We ran DFT (PBE) on a neutral indium vacancy defect (site 3 of 4) in In<sub>2</sub>GaN<sub>3</sub> in P3m1 (36-atom cell) and found that its net spin magnetic moment per cell is 2.993 μ_B and its maximum local spin moment is 0.486 μ_B.

We ran DFT (PBEsol) on Ga<sub>6</sub>P<sub>5</sub>N in Cm and found that its E<sub>f</sub> is -0.22 eV/atom.